Si dangling bond (backed by two Si and one Ge) with As in place of the Si near the interface of SiO2 on Si0.5Ge0.5(001) strained to Si, located in Si$_{0.5}$Ge$_{0.5}$, interface 2 at a distance of 0.8 Å; HISS (remark: one site in one model; not checked against measurements); passivation reaction energy (negative if exothermic) exchanging atoms with grey As and Si (Fermi level at mid-gap of Si0.5Ge0.5) -1.43 eV